First-principles data

half-Heusler MgPtSb in F-43m by PET-OMat-S (machine-learned potential) → maximum zone-centre phonon frequency ω_max of the modelled cell 238.5 cm⁻¹
HfTe in I41md by r2SCAN+SOC → computed VBM–CBM gap 0.00 eV
GeLa3Zn2 in P4/mmm by DFT-r2SCAN → ρ_calc 6.471 g/cc, nearest-neighbor distance averaged over all atoms 3.218 Å, unit-cell parameter a 3.737 Å, length of lattice vector c 11.40 Å, average of the 8 shortest interatomic distances from the Ge site 3.243 Å
hexagonal GePd2, +1% (0001) biaxial strain by DFT-r2SCAN (remark: without LO-TO splitting) → maximum zone-center phonon frequency (no LO-TO splitting) 228 cm⁻¹